free-standing (001) slab of antipolar orthorhombic (Pbca) HfO2 with 2 cation layers, indices based on a 10.0 × 5.2 × 5.0 Å unit cell, bare surfaces by r2SCAN+rVV10 (remark: not checked against measurements; the film left that phase as it relaxed, and what it became depends on the search) => excess normal force per unit width per face along the 5.21 Å cell edge (positive in tension) 1.35 N/m, excess in-plane normal force per unit width per face perpendicular to the 5.21 Å cell edge (positive in tension) 0.43 N/m, per-face excess shear stress magnitude along the 5.21 Å cell vector 5.03 N/m
a free-standing (-101) film of 3 cation layers cut from monoclinic (P21/c) Hf0.5Zr0.5O2, Hf and Zr in alternate planes, bare by r2SCAN+rVV10 (remark: not checked against measurements; the film left that phase as it relaxed, and what it became depends on the search) => excess normal force per unit width per face along the 5.21 Å cell edge (positive in tension) -2.65 N/m, excess in-plane normal force per unit width per face perpendicular to the 5.21 Å cell edge (positive in tension) 2.85 N/m, per-face excess shear stress magnitude along the 5.21 Å cell vector 0.09 N/m